Calculated properties

According to DFT (r2SCAN), SrNdGaGeO6 [P-1] has a G of 90.2 GPa and a Young's modulus (Y) of 234 GPa. At the r2SCAN, from the Fermi surface level, ScHfN2 [R-3m] shows an average plasma frequency of 6.63 eV. According to DFT (r2SCAN), C40 tantalum disilicide has an α_V/3 at 300 K (r2SCAN, full QHA) of 7.2 ×10⁻⁶ K⁻¹ and a degree of cancellation of the positive thermal expansivity contribution by negative-γ phonon modes at T = 300 K (r2SCAN meta-GGA) of 0.00 %. As measured, it has a linear thermal expansion coefficient of 8.8 10⁻⁶/K (298 K). According to strained cells' levels (r2SCAN, without spin-orbit coupling), SrZrN2 [No. 166] (temperature: 300, bands: hse06, carriers: electrons, doping: 19) has a conduction-band deformation potential of 4.6 eV. At the DFT (PBEsol) level, Cs3TlI4 [No. 229] (carriers: electrons, per-atom: 0.1) shows a critical temperature for superconductivity at an electron doping concentration of 0.1 per atom of 2.3 K, a superconducting T_c from an anisotropic calculation with 0.1 excess electrons/atom of 2.5 K, an electron-phonon coupling strength with 0.1 extra electrons per atom of 0.97 and a logarithmic moment ω_log of the Eliashberg function at a doping level of 0.1 e⁻/atom of 3.0 meV. According to hybrid DFT (HSE06), NaInTe2 [I-42d] has a calculated minimum vertical gap between the valence and conduction bands of 2.10 eV. According to DFT (r2SCAN), NaZn2InTe4 [No. 31] has a bulk elastic modulus of 35 GPa. According to HSEsol, Te3Se3 [R3] has a ΔH_f of 0.0 eV/atom. At the DFT (r2SCAN) level, WMn2 [No. 194] shows a volume per atom of 13 A^3/atom. At the DFT (r2SCAN) level, MgBeSi2P4 [I-4] shows a bulk elastic modulus of 88 GPa. According to Boltzmann equation in PET-MAD, on a structure that the potential relaxed and DFT didn't, IrPTe [No. 61] (temperature: 300) has a relative weight of the four-phonon channel in the scattering of phonons that carry heat, from MLIP-based Boltzmann transport at 300 K of 4.8 %, a phonon mean free path at which the normalized cumulative κ_L reaches 0.5 (BTE with an MLFF, T = 300 K) of 132.2 nm, a lattice thermal conductivity along the a axis at 300 K from the Boltzmann transport equation with a machine learning interatomic potential of 30.19 W/m·K, a b-axis lattice thermal conductivity at 300 K (machine-learned interatomic potential, phonon BTE) of 34.64 W/m·K and a lattice thermal conductivity along the c axis at 300 K (BTE, MLIP) of 20.75 W/m·K. At the DFT (r2SCAN) level, LaPd3Se4 (221) [No. 223] shows a surface energy γ of 0.7 J/m2. According to DFT (r2SCAN), Fe2AlSi [No. 225] has a bulk elastic modulus of 241 GPa. At the DFT (r2SCAN) level, Ba4Pd3Cu3 [R3m] (spin-orbit: if heavy) shows a r2SCAN resistivity of a square wire of width 8 nm at 300 K, including any spin-orbit correction of 28.7 micro-ohm cm. According to hybrid DFT (HSE06), SrLu3AlSiO9 [No. 14] has a calculated minimum vertical gap between the valence and conduction bands of 5.91 eV. At the r2SCAN, from the optical spectrum level, Sc3S4 [No. 65] shows a ħω_p (Drude) of 3.71 eV. According to DFT (PBEsol), Nb4As3Se [P-6m2] has a G of 106 GPa and a Young's modulus (Y) of 265 GPa. At the AMSET without the carriers' screening of phonons (r2SCAN's bands fitted to HSE06's, with spin-orbit coupling) level, RbNaSn2Sb2 [No. 156] (temperature: 600, bands: hse06, carriers: electrons, doping: 19) shows a Seebeck coefficient calculated with AMSET at 600 K and an electron concentration of 10¹⁹ cm⁻³ of -358 uV/K, a (S²σ)_max (n-type, T = 600 K, AMSET) of 39.8 μW/(cm K²), an AMSET-calculated best-axis power factor (PF) at 600 K, maximized over electron concentration of 49.2 μW/(cm K²), a ratio of the maximum n-type power factor along the best axis to the worst-axis power factor at the same carrier concentration (AMSET, 600 K) of 2.3 and a maximum n-type thermoelectric figure of merit at 600 K for an assumed κ_L of 1.26. At the DFT (r2SCAN) level, G-lanthanum disilicate (102) shows a surface energy γ of 1.0 J/m2. According to DFT (r2SCAN), Y3InC2 [No. 59] has a bulk elastic modulus of 64 GPa. At the DFT (r2SCAN) level, Zr2CO [C2/c] shows a magnetic moment of 0.0 μB per atom. At the r2SCAN+rVV10 level, HgBeTe2 [No. 122] shows a mass per unit volume of 6.94 g/cm3, an energy above the lowest-energy combination of other phases of 13 meV/atom and a cohesion energy of 2.69 eV/atom. According to DFT (r2SCAN), LaBiO2Te (130) [No. 63] has a surface energy γ of 0.6 J/m2. At the DFT (r2SCAN) level, HfZrRuTe [No. 129] shows a mass per unit volume of 10.42 g/cm3, an energy above the lowest-energy combination of other phases of 548 meV/atom, a cohesion energy of 5.56 eV/atom and a D(E_F) of 0.64 per eV per atom. According to DFT (r2SCAN), Pt2ZnGa2Ge [No. 62] has a volume per atom of 17 A^3/atom. At the DFT (r2SCAN) level, the (01-16) surface of Sr2CaTi3Pd6Sb6 [P-3m1] shows a work function φ of 4.2 eV. At the DFT (r2SCAN) level, manganese germanium diphosphide chalcopyrite (112) (remark: may be polar) shows a surface energy γ of 1.0 J/m2. According to r2SCAN, calibrated, MgSnO2F2 [No. 51] (element: Sn) has a δ_IS(¹¹⁹Sn) of 0.05 mm/s. According to DFT (r2SCAN), Sn4As3Se (001) [No. 139] has a surface energy γ of 0.3 J/m2. At the DFT (r2SCAN) level, CaSc4B4ON2 [No. 164] shows a ΔH_f of -1.6 eV/atom. At the r2SCAN with the coupling to phonons level, YZrN2 [No. 166] (spin-orbit: if heavy) shows a linear specific heat coefficient γ_el (r2SCAN, incl. any SOC correction) of 3.20 mJ/(mol K²). According to DFT (r2SCAN), NaSnSi2As3 [No. 173] has a ΔH_f of -0.1 eV/atom.